{"formula": "Ba5NiAu", "sg": "C2/c", "xc": "r2SCAN", "mean Bader atomic volume of barium [Å3]": 48.9, "mean Bader atomic volume of nickel [Å3]": 40.7, "mean Bader atomic volume of gold [Å3]": 54.8}
{"formula": "YSc3Ni4", "sg": "R-3m", "xc": "r2SCAN", "mean Bader atomic volume of yttrium [Å3]": 15.2, "mean Bader atomic volume of scandium [Å3]": 11.1, "mean Bader atomic volume of nickel [Å3]": 21.0}